r²SCAN+rVV10 run on C14H12IN3O6 (P-1) finished: formation energy = -0.18 eV/atom
r²SCAN+rVV10 run on intermetallic Ba3Pt (Cmmm, No. 65) finished: formation energy = -0.48 eV/atom
r²SCAN+rVV10 run on K8I3Br4Cl (R-3m) finished: formation energy = -1.90 eV/atom
r²SCAN run on YMg2Sn (P4/mmm) finished: formation energy = -0.46 eV/atom
r²SCAN+U run on Mn3O2F4 (P-1, No. 2) finished: formation energy = -2.54 eV/atom
r²SCAN run on cesium sodium uranium oxide (Cs4NaU3O12) (Im-3m, No. 229) finished: formation energy = -2.78 eV/atom
r²SCAN run on intermetallic ScFePd6 (Fm-3m, No. 225) finished: formation energy = -0.49 eV/atom
r²SCAN+U run on thallium nickel plutonium fluoride (TlNiPuF6) (P-31c, No. 163) finished: formation energy = -2.95 eV/atom
r²SCAN+rVV10 run on strontium gallium tin nitride (Sr2GaSnN) (P21/m, No. 11) finished: formation energy = -0.82 eV/atom
r²SCAN run on YCmO4 (R-3m) finished: formation energy = -3.06 eV/atom
r²SCAN run on Sc3HfZn8 (P3m1) finished: formation energy = -0.35 eV/atom
r²SCAN+U+rVV10 run on Mn4(C2O4)(PO4)2·2H2O (P21/c) finished: formation energy = -1.87 eV/atom